When the gas-phase reaction Si(tBu)4 → SiH(tBu)3 + Me2C=CH2 is calculated with transition-state theory on PBE0-D3(BJ) (remark: not checked against measurements), the log10 of the high-pressure-limit unimolecular rate constant k∞ in s⁻¹ at 200 °C is -25.8, the log10 of the high-pressure-limit unimolecular rate constant k∞ in s⁻¹ at 300 °C is -18.7 and the log10 of the high-pressure-limit unimolecular rate constant k∞ in s⁻¹ at 400 °C is -13.7.

We ran transition-state theory on r²SCAN-D4//PBE0-D3(BJ) on the gas-phase reaction SeH(NiPr2) → Se + HNiPr2 (remark: not checked against measurements; the products need a change of spin) and found that its log10 of the high-pressure-limit unimolecular rate constant k∞ in s⁻¹ at 200 °C is -0.6, its log10 of the high-pressure-limit unimolecular rate constant k∞ in s⁻¹ at 300 °C is 1.8 and its log10 of the high-pressure-limit unimolecular rate constant k∞ in s⁻¹ at 400 °C is 3.5.

When the gas-phase reaction GeCl3(NHiPr) → GeCl3(NH2) + propene is calculated with transition-state theory on ωB97M(2)//PBE0-D3(BJ) (remark: not checked against measurements), the log10 of the high-pressure-limit unimolecular rate constant k∞ in s⁻¹ at 200 °C is -18.6, the log10 of the high-pressure-limit unimolecular rate constant k∞ in s⁻¹ at 300 °C is -13.0 and the log10 of the high-pressure-limit unimolecular rate constant k∞ in s⁻¹ at 400 °C is -9.0.

We ran transition-state theory on ωB97M(2)//PBE0-D3(BJ) on the gas-phase reaction Cd(NEt2)2 → CdH(NEt2) + EtN=CHMe (remark: not checked against measurements) and found that its log10 of the high-pressure-limit unimolecular rate constant k∞ in s⁻¹ at 200 °C is -6.7, its log10 of the high-pressure-limit unimolecular rate constant k∞ in s⁻¹ at 300 °C is -3.2 and its log10 of the high-pressure-limit unimolecular rate constant k∞ in s⁻¹ at 400 °C is -0.7.

When the gas-phase reaction HfCl3(NEtMe) → HfHCl3 + MeN=CHMe is calculated with transition-state theory on r²SCAN-D4//PBE0-D3(BJ) (remark: not checked against measurements; the saddle lies below the separated products), the log10 of the high-pressure-limit unimolecular rate constant k∞ in s⁻¹ at 200 °C is -6.5, the log10 of the high-pressure-limit unimolecular rate constant k∞ in s⁻¹ at 300 °C is -3.1 and the log10 of the high-pressure-limit unimolecular rate constant k∞ in s⁻¹ at 400 °C is -0.6.

When the gas-phase reaction SiH3(NMe2) → SiH(NMe2) + H2 is calculated with transition-state theory on ωB97M(2)//PBE0-D3(BJ) (remark: not checked against measurements), the log10 of the high-pressure-limit unimolecular rate constant k∞ in s⁻¹ at 200 °C is -15.8, the log10 of the high-pressure-limit unimolecular rate constant k∞ in s⁻¹ at 300 °C is -10.6 and the log10 of the high-pressure-limit unimolecular rate constant k∞ in s⁻¹ at 400 °C is -7.0.

When the gas-phase reaction Se(OMe)2 → SeH(OMe) + HCHO is calculated with transition-state theory on PBE0-D3(BJ) (remark: not checked against measurements), the log10 of the high-pressure-limit unimolecular rate constant k∞ in s⁻¹ at 200 °C is -7.0, the log10 of the high-pressure-limit unimolecular rate constant k∞ in s⁻¹ at 300 °C is -3.5 and the log10 of the high-pressure-limit unimolecular rate constant k∞ in s⁻¹ at 400 °C is -1.0.

When the gas-phase reaction InH2(nPr) → InH + C3H8 is calculated with transition-state theory on ωB97M-V//PBE0-D3(BJ) (remark: not checked against measurements), the log10 of the high-pressure-limit unimolecular rate constant k∞ in s⁻¹ at 200 °C is -12.3, the log10 of the high-pressure-limit unimolecular rate constant k∞ in s⁻¹ at 300 °C is -7.9 and the log10 of the high-pressure-limit unimolecular rate constant k∞ in s⁻¹ at 400 °C is -4.8.

When the gas-phase reaction SnH3Et → SnH2 + C2H6 is calculated with transition-state theory on ωB97M(2)//PBE0-D3(BJ) (remark: not checked against measurements), the log10 of the high-pressure-limit unimolecular rate constant k∞ in s⁻¹ at 200 °C is -12.0, the log10 of the high-pressure-limit unimolecular rate constant k∞ in s⁻¹ at 300 °C is -7.5 and the log10 of the high-pressure-limit unimolecular rate constant k∞ in s⁻¹ at 400 °C is -4.3.

When the gas-phase reaction Ag(OtBu) → Ag(OH) + Me2C=CH2 is calculated with transition-state theory on ωB97M(2)//ωB97M-V (remark: not checked against measurements; the program warned about an electronic state), the log10 of the high-pressure-limit unimolecular rate constant k∞ in s⁻¹ at 200 °C is -11.4, the log10 of the high-pressure-limit unimolecular rate constant k∞ in s⁻¹ at 300 °C is -7.0 and the log10 of the high-pressure-limit unimolecular rate constant k∞ in s⁻¹ at 400 °C is -3.9.

When the gas-phase reaction AsH2(iPr) → AsH + C3H8 is calculated with transition-state theory on ωB97M-V (remark: not checked against measurements; the products need a change of spin), the log10 of the high-pressure-limit unimolecular rate constant k∞ in s⁻¹ at 200 °C is -9.0, the log10 of the high-pressure-limit unimolecular rate constant k∞ in s⁻¹ at 300 °C is -5.1 and the log10 of the high-pressure-limit unimolecular rate constant k∞ in s⁻¹ at 400 °C is -2.4.

We ran transition-state theory on ωB97M-V//PBE0-D3(BJ) on the gas-phase reaction Ti(iPr)4 → TiH(iPr)3 + propene (remark: not checked against measurements) and found that its log10 of the high-pressure-limit unimolecular rate constant k∞ in s⁻¹ at 200 °C is -0.2, its log10 of the high-pressure-limit unimolecular rate constant k∞ in s⁻¹ at 300 °C is 2.1 and its log10 of the high-pressure-limit unimolecular rate constant k∞ in s⁻¹ at 400 °C is 3.8.

When the gas-phase reaction Ti(nPr)(NMe2)3 → TiH(NMe2)3 + propene is calculated with transition-state theory on ωB97M-V//PBE0-D3(BJ) (remark: not checked against measurements), the log10 of the high-pressure-limit unimolecular rate constant k∞ in s⁻¹ at 200 °C is -3.3, the log10 of the high-pressure-limit unimolecular rate constant k∞ in s⁻¹ at 300 °C is -0.5 and the log10 of the high-pressure-limit unimolecular rate constant k∞ in s⁻¹ at 400 °C is 1.5.

When the gas-phase reaction Nb(OiPr)5 → Nb(OH)(OiPr)4 + propene is calculated with transition-state theory on ωB97M-V//PBE0-D3(BJ) (remark: not checked against measurements), the log10 of the high-pressure-limit unimolecular rate constant k∞ in s⁻¹ at 200 °C is -11.7, the log10 of the high-pressure-limit unimolecular rate constant k∞ in s⁻¹ at 300 °C is -7.3 and the log10 of the high-pressure-limit unimolecular rate constant k∞ in s⁻¹ at 400 °C is -4.2.

When the gas-phase reaction SiMe3(nPr) → SiHMe3 + propene is calculated with transition-state theory on CCSD(T)//PBE0-D3(BJ) (remark: not checked against measurements), the log10 of the high-pressure-limit unimolecular rate constant k∞ in s⁻¹ at 200 °C is -27.0, the log10 of the high-pressure-limit unimolecular rate constant k∞ in s⁻¹ at 300 °C is -19.9 and the log10 of the high-pressure-limit unimolecular rate constant k∞ in s⁻¹ at 400 °C is -14.9.

We ran transition-state theory on r²SCAN-D4//PBE0-D3(BJ) on the gas-phase reaction Hf(vinyl)(OMe)3 → HfH(OMe)3 + C2H2 (remark: not checked against measurements) and found that its log10 of the high-pressure-limit unimolecular rate constant k∞ in s⁻¹ at 200 °C is -9.1, its log10 of the high-pressure-limit unimolecular rate constant k∞ in s⁻¹ at 300 °C is -5.1 and its log10 of the high-pressure-limit unimolecular rate constant k∞ in s⁻¹ at 400 °C is -2.3.